{"compound": "TmAg2B2C", "space_group": "I4/mmm", "method": "PBE", "net magnetic moment [μB per atom]": 0.23}
{"compound": "Mn₃FeCo₁₂", "space_group": "P4/mmm, no. 123", "method": "LDA", "net magnetic moment [μB per atom]": 0.47}
{"compound": "CoNi₂Cu", "space_group": "C2/m, no. 12", "system": "(001)-plane biaxial strain: +1%", "method": "LDA", "net magnetic moment [μB per atom]": 0.67}
{"compound": "K₂FeSe₂O₆", "space_group": "R3̄m, no. 166", "method": "PBE+U", "net magnetic moment [μB per atom]": 0.00}
{"compound": "Rb₃K₂Fe₃O₆", "space_group": "I4̄2d, no. 122", "method": "r²SCAN", "net magnetic moment [μB per atom]": 0.21}
{"compound": "PdFe", "space_group": "Pm3̄m, no. 221", "method": "LDA", "net magnetic moment [μB per atom]": 1.66, "expt.": "PdFe (disordered fcc, Fm-3m): saturation moment per atom = 1.5 μB (298 K, atomically disordered)"}
{"compound": "LaTiAl₂O₆", "space_group": "P4/nbm, no. 125", "method": "r²SCAN", "net magnetic moment [μB per atom]": 0.10}
{"compound": "PtVSi", "space_group": "P6₃/mmc, no. 194", "system": "(0001)-plane biaxial strain: +1.5%", "method": "rSCAN", "net magnetic moment [μB per atom]": 0.80}